Calculated properties

We ran r2SCAN+rVV10 on the reaction BCl3(g) → BCl2* + Cl* (dissociative adsorption) at neighbouring atoms of two dimers in one row (bare Si and bare Si) on otherwise hydrogen-terminated Si(001) 2x1 surface (periodic surface cell, 2.36 nm²) and found that its formed B-Si bond length in the final state (FS) is 2.00 Å and its formed Cl-Si bond length in the final state (FS) is 2.08 Å.